Calculated properties

According to DFT (r2SCAN), tantalum boride (Ta3B4) [#71] (calculated at 300 K) (remark: metallic, and in good metals electrons carry most of the heat; the lattice part leaves out scattering by electrons, so may be too high) has a Wiedemann–Franz electronic thermal conductivity at 300 K of 76 W/(m K), a phonon thermal conductivity along the a axis of 71 W/(m K), a b-axis lattice thermal conductivity of 56 W/(m K) and a κL,c of 45 W/(m K). At the DFT (r2SCAN) level, yttrium iridium oxide (Y2IrO6) [#14] (calculated at 300 K) shows a third-order force as a percentage of the second-order force for classical thermal displacements of 16, a percent of heat-carrying phonon scattering due to four-phonon processes of 6 and a Wigner coherence term as a percentage of total κL of 9. According to r²SCAN+rVV10, Tl(H2)(SH) [#26] (remark: without LO-TO splitting) has a highest phonon wavenumber at q = 0 (without LO–TO splitting) of 4316 cm⁻¹. At the HSE06+SOC level, electrons in lanthanum rhenium oxide (La2ReO5) [#87] shows an absolute Seebeck coefficient S(T = 600 K) at doping level N = 1e+18 cm⁻³ of -724 uV/K, an absolute Seebeck coefficient S(T = 600 K) at doping level N = 1e+19 cm⁻³ of -526 uV/K, an absolute Seebeck coefficient S(T = 600 K) at doping level N = 1e+20 cm⁻³ of -330 uV/K and an absolute Seebeck coefficient S(T = 600 K) at doping level N = 1e+21 cm⁻³ of -153 uV/K. According to HSE06+SOC, SrSnP [P4/nmm] has a σ/τ (undoped, 300 K) of 380 ×10¹⁸ per Ω m s, a σ/τ (undoped, 600 K) of 380 ×10¹⁸ per Ω m s and a σ/τ (undoped, 900 K) of 380 ×10¹⁸ per Ω m s. According to r²SCAN and r²SCAN+rVV10, TeS2 [#5] has an electronic contribution to the dielectric constant of 8.96, a lattice contribution to the permittivity ε_latt of 1.93, an optical refractive index of 2.99, a birefringence of 0.907, a sub-bandgap reflectance of 0.249 and an electronic contribution to the polarizability of 14.0 Å³ per formula unit. At the r²SCAN+rVV10 level, La2OTe2 [#72] (calculated at 300 K) shows a 50% thermal conductivity accumulation frequency of 42 cm⁻¹ and a 90% thermal conductivity accumulation frequency of 113 cm⁻¹. According to DFT (r2SCAN), lanthanum niobium oxide (LaNb4O6) [#123] has a dNN(Nb–O) of 2.04 Å and a dNN(La–O) of 2.77 Å. At the DFT (r2SCAN) level, PdAu2O4 [P4/ncc] (at 300 K) (remark: metallic, and in good metals electrons carry most of the heat; the lattice part leaves out scattering by electrons, so may be too high) shows a lattice thermal conductivity κL of 16 W/(m K), an isotope-pure lattice thermal conductivity (LTC) of 16 W/(m K), a lattice thermal conductivity at a crystallite size of 100 nm of 9.5 W/(m K), a lattice thermal diffusivity of 6.4 mm²/s, a heat capacity at constant volume (Cv) of 2.50 MJ/(m³ K) and an anharmonic linewidth/frequency (heat-capacity-weighted, %) of 0.68. According to DFT (r2SCAN), strontium tungsten oxide (Sr2WO5) [#62] has a Tr(ε∞)/3 of 4.09. According to DFT (r2SCAN), CaFe2O4-type BaGd2O4 (calculated at 600 K) has a phonon thermal conductivity along the a axis of 1.9 W/(m K), a b-axis lattice thermal conductivity of 3.6 W/(m K) and a κL,c of 1.7 W/(m K). At the DFT (r2SCAN) level, TiMnNiAl intermetallic [#216] (remark: without LO-TO splitting) shows a highest phonon wavenumber at q = 0 (without LO–TO splitting) of 349 cm⁻¹. According to DFT (r2SCAN), Au2(Se2O5)(SeO3)2 [C2/c] has a wavenumber ν̃ of the most intense IR line of 664 cm⁻¹, a band strength A of the most intense IR absorption of 1736 km/mol, an infrared intensity sum of 9502 km/mol and a maximum polar-mode LO frequency ωLO of 914 cm⁻¹. At the r²SCAN+SOC level, electrons in barium calcium tin telluride (Ba2CaSnTe4) [#10] shows an absolute Seebeck coefficient S(T = 900 K) at doping level N = 1e+18 cm⁻³ of -648 uV/K, an absolute Seebeck coefficient S(T = 900 K) at doping level N = 1e+19 cm⁻³ of -450 uV/K, an absolute Seebeck coefficient S(T = 900 K) at doping level N = 1e+20 cm⁻³ of -258 uV/K and an absolute Seebeck coefficient S(T = 900 K) at doping level N = 1e+21 cm⁻³ of -101 uV/K. According to HSE06+SOC, electrons in CaAg2F8 [I422] has an absolute Seebeck coefficient S(T = 900 K) at doping level N = 1e+18 cm⁻³ of -826 uV/K, an absolute Seebeck coefficient S(T = 900 K) at doping level N = 1e+19 cm⁻³ of -627 uV/K, an absolute Seebeck coefficient S(T = 900 K) at doping level N = 1e+20 cm⁻³ of -429 uV/K and an absolute Seebeck coefficient S(T = 900 K) at doping level N = 1e+21 cm⁻³ of -232 uV/K. According to hybrid DFT (HSE06), Sr10O(PO4)6 [#143] has an electronic contribution to the dielectric constant of 2.70, an optical refractive index of 1.64, a birefringence of 0.001, a sub-bandgap reflectance of 0.059 and an electronic contribution to the polarizability of 51.5 Å³ per formula unit.